compound; symmetry; theory; remark; mixing enthalpy with respect to R3 LuSc3O6 and R3 LuAl3O6 [meV/atom]
AlLuO6Sc2; R3, rhombohedral; WC; doubtful: it includes the strain energy of another functional's geometry; 34.62